Computed values

stannite-type HgCu2GeS4, neutral germanium-on-mercury antisite (Ge(Hg)), biaxially strained by +1.5% in the (001) plane, supercell of 32 atoms, pure-element chemical potentials
functional: DFT (PBEsol)
formation energy: 0.62 eV

indium aluminum nitride In2AlN3 (P3m1), neutral aluminum-on-indium antisite (Al(In)) (site 1 of 2), 24-atom simulation cell, with respect to the elemental phases
functional: MACE-MPA-0 (machine-learned potential)
formation energy: -3.05 eV